## BiCuOSe (space group P4/nmm)
vdW-DF2 results
elastic stiffness constant C33: 79.7 GPa
elastic stiffness constant C44: 6.0 GPa
elastic stiffness constant C66: 27.5 GPa

## NaLiHSiB3O8 (space group P21/c)
PBE+D3 results
elastic stiffness constant C33: 131 GPa
elastic stiffness constant C44: 33.3 GPa
elastic stiffness constant C66: 29.5 GPa